Crystal & Case & Theory & Remark & Result \\
\hline
hydroxylated m-HfO2(-111) with terminal and bridging OH coverages of 2.3 and 2.3 nm⁻² & C atom (in C4H11HfN2; bonded to 3 H and N; one of 3 alike) of the adsorbed product of the step O-Hf(NMe2)3* → O-Hf(NMe2)(NMeCH2)* + HNMe2 (earlier: Hf(NMe2)4 binds at O-H and loses NMe2 as HNMe2), θ = 0.76 nm⁻² & r2SCAN ΔSCF on r2SCAN+rVV10 geometries & not checked against measurements; the product may have lower forms & C 1s ΔBE (ref.: C bound to 3 H and 1 N in gaseous Hf[N(CH3)2]4) -0.42 eV; initial-state contribution to ΔCEBE(C 1s) w.r.t. C bonded to 3 H and N in an isolated Hf(NMe2)4 molecule 0.68 eV; electronic relaxation contribution to the carbon 1s core-electron binding energy shift relative to C bound to 3 H and N in gas-phase Hf[N(CH3)2]4 -1.10 eV \\
zinc-blende ZnS(110), with one H2S for each top Zn, a third of them split into SH and H & C atom (in C6H18HfN3; bonded to 3 H and N; one of 6 alike) of the adsorbed product of the step S-H* + Hf(NMe2)4 → S-Hf(NMe2)3* + HNMe2, θ = 0.82 nm⁻² & r2SCAN ΔSCF on r2SCAN+rVV10 geometries & not checked against measurements; the surface is metastable, as it has a lower form; the product may have lower forms & C 1s ΔBE (ref.: C bound to 3 H and 1 N in gaseous Hf[N(CH3)2]4) -0.75 eV; initial-state contribution to ΔCEBE(C 1s) w.r.t. C bonded to 3 H and N in an isolated Hf(NMe2)4 molecule 0.12 eV; electronic relaxation contribution to the carbon 1s core-electron binding energy shift relative to C bound to 3 H and N in gas-phase Hf[N(CH3)2]4 -0.87 eV \\
bare NiAl(110) & C atom (bonded to H and C, and to Al and 2 Ni of the surface; one of 2 alike) of intact adsorbed C2H2, coverage 1.08 per nm² & PBEsol ΔSCF on r2SCAN+rVV10 geometries & not checked against measurements & shift in carbon 1s binding energy from that of carbon bonded to hydrogen and carbon in C2H2 vapour, once the work function of the surface without the adsorbate is added -2.92 eV \\
bare Ir(111) surface & C atom (in C14H17Ru; bonded to 3 C and Ru; one of 2 alike) of the adsorbed product of the step Ru(EtCp)2 → C14H17Ru* + H* (Ru(EtCp)2 dissociates at a C-H bond of an ethyl's CH3), θ = 0.98 nm⁻² & PBEsol ΔSCF on r2SCAN+rVV10 geometries & not checked against measurements; the product may have lower forms & core-level C 1s binding-energy shift (relative to C bonded to 3 C and Ru in gaseous Ru(EtCp)2, after adding the adsorbate-free surface's work function) 0.11 eV \\
surface-hydroxylated (0001) α-Al2O3 (areal density of bridging OH = 15.3 nm⁻²) & C atom (bonded to 3 H and Al) of intact adsorbed AlMeCl2, θ = 0.73 nm⁻² & HSE06 ΔSCF on r2SCAN+rVV10 geometries & not checked against measurements & core-level C 1s binding-energy shift (relative to C bonded to 3 H and Al in gaseous AlMeCl2) -2.63 eV \\
bare NiSi(010), in the setting Pnma, whose b is the shortest axis & C atom (bonded to 3 H and Al) of intact adsorbed AlMe3, coverage 0.89 per nm² & PBEsol ΔSCF on r2SCAN+rVV10 geometries & not checked against measurements; the thin slab distorts; the surface is metastable, as it has a lower form; at best metastable, as a reacted form is lower & C 1s XPS chemical shift vs. gas-phase Al(CH3)3 (its C bonded to 3 H and Al), corrected by adding the work function of the surface without the adsorbate -1.31 eV \\
F/a-SiO2 at 4.1 F atoms nm⁻² & C atom (in C3H6O; bonded to 3 H and C; C-C 1.52 Å) of reacted acetone (inserted into a surface Si-O bond), θ = 0.69 nm⁻² & r2SCAN ΔSCF on r2SCAN+rVV10 geometries & not checked against measurements; one small patch, and a learned potential made the glass; the surface is metastable, as it has a lower form; other products may be lower & core-level C 1s binding-energy shift (relative to C bonded to 3 H and C in gaseous acetone) -0.27 eV; initial-state part of the C 1s shift (relative to C bonded to 3 H and C in gaseous acetone) 0.68 eV; final-state (screening) part of the C 1s shift (relative to C bonded to 3 H and C in gaseous acetone) -0.95 eV \\
bare Ru(0001) surface & C atom (in C8H20N2Si; bonded to 2 H, N and C; one of 4 alike) of reacted SiH2(NEt2)2 (split into C8H20N2Si (on Ru) and 2 × H (on Ru)), θ = 0.63 nm⁻² & r2SCAN ΔSCF on r2SCAN+rVV10 geometries & not checked against measurements; other products may be lower & core-level C 1s binding-energy shift (relative to C bonded to 2 H, N and C in gaseous SiH2(NEt2)2, after adding the adsorbate-free surface's work function) -0.89 eV; initial-state part of the C 1s shift (relative to C bonded to 2 H, N and C in gaseous SiH2(NEt2)2, after adding the adsorbate-free surface's work function) 1.51 eV; final-state (screening) part of the C 1s shift (relative to C bonded to 2 H, N and C in gaseous SiH2(NEt2)2, after adding the adsorbate-free surface's work function) -2.40 eV \\
bare W(110) surface & C atom (in C2H6N; bonded to 3 H and N; one of 2 alike) of the adsorbed product of the step SiMe3(NMe2) → SiMe3* + NMe2*, θ = 0.88 nm⁻² & RPBE ΔSCF on r2SCAN+rVV10 geometries & not checked against measurements; the product may have lower forms & C 1s binding energy plus the adsorbate-free surface's work function, minus the 1s binding energy of C bonded to 3 H and one N in gas-phase Me3SiNMe2 -1.11 eV \\
p(2×2) asymmetric-dimer reconstruction of clean Si(100) & C atom (in C4H10AlO; bonded to 3 H and Al) of reacted AlMe2(OiPr) (split into C4H10AlO (on Si) and CH3 (on Si)), θ = 0.85 nm⁻² & PBEsol ΔSCF on r2SCAN+rVV10 geometries & not checked against measurements; other products may be lower & ΔEB(C 1s) relative to gaseous Me2AlOiPr (reference C bound to 3 H and Al) -0.63 eV \\
nitrided SiO2 on the (11-20) face of 4H-SiC & C atom (bonded to 4 Si at 1.91 to 1.96 Å; 0.6 Å into the 4H-SiC from the interface) in a stack & r2SCAN ΔSCF on HSE06 geometries & atoms' shifts narrowly missed their lab check; one small model of the interface & EB − ⟨EB⟩ for C 1s (average taken inside the 4H-SiC) 0.77 eV \\
bare GaN(10-10) & C atom (in C2H6ClSi; bonded to 3 H and Si; one of 2 alike) of reacted SiMe3Cl (split into C2H6ClSi (on Ga and N) and CH3 (on Ga)), coverage 1.01 per nm² & PBEsol ΔSCF on r2SCAN+rVV10 geometries & not checked against measurements; other products may be lower & shift of the carbon 1s binding energy from that of carbon bonded to 3 H and one Si in trimethylsilyl chloride vapour -0.80 eV \\